Compound & Space group & Theory & Energy separation ΔE to the next valence band [eV] \\
\hline
bismuth tungsten oxide & Aea2, orthorhombic & DFT (r2SCAN) & 0.25 \\
PN₄H₈I & P4/nbm, tetragonal & r2SCAN+rVV10 & 0.00 \\
InPSe₂S₂ & C2, monoclinic & r2SCAN+rVV10 & 0.59 \\
Ba₂HoInS₅ & Cmc2₁, orthorhombic & r2SCAN+rVV10 & 0.00 \\
SrZr(PO4)2 & C2/m & DFT (r2SCAN) & 0.15 \\
Fr₄Ca₃H₁₀ & I4/mmm, tetragonal & DFT (r2SCAN) & 0.00 \\
rhombohedral C60 polymer (C) & R-3m & r2SCAN+rVV10 & 0.00 \\
Ba₂Sr₂BiSbO & I4mm, tetragonal & r2SCAN+rVV10 & 0.00 \\